r2SCAN+rVV10 run on (101) surface of α-cristobalite SiO2 with 4.9 Q³ silanols/nm², band of the bend of OH bonded to Si (mixed with the Si-O stretch of OH bonded to Si; the lower in wavenumber of 2 such; one mode per cell) at the reacting site before the step O-HfCl3* + NH3 → O-HfCl2(NH2)* + HCl (earlier: HfCl4 binds at O-H and loses Cl as HCl), 1.6 nm² supercell (remark: such values missed their lab check in r2SCAN+rVV10) finished: harmonic frequency = 874 cm⁻¹